DFT results

According to PBEsol+DMFT at 600 K with a fixed double counting, paramagnetic, cubic intermetallic Ca6Ni23 (Fm-3m, no. 225) (double counting: fixed, kelvin: 600) has a paramagnetic DMFT band gap of 0.0 eV, a mass enhancement m*/m from DFT+DMFT of 1.9, a Sommerfeld parameter γ per f.u. in dynamical mean-field theory (DMFT) of 172.6 mJ/(mol K²), a maximum single-axis long-lived local moment of the paramagnetic phase from DMFT of 0.3 μ_B and a largest instantaneous local magnetic moment along one axis from DMFT of 1.03 μ_B.
According to r²SCAN+rVV10, BaCu2P4 (Fddd) has a mean atomic volume of 18.5 Å^3/atom.
According to DFT-HSE06, Cr3WO6 (R3) has a formation energy from the elements of -2.04 eV atom⁻¹.
According to DFT-PBE, tetragonal intermetallic SmTl (P4/mmm, no. 123) has a ρ of 10.26 g/cm^3, a ΔE vs. competing phases of 1 meV atom⁻¹ and a DOS at EF of 0.70 per eV per atom.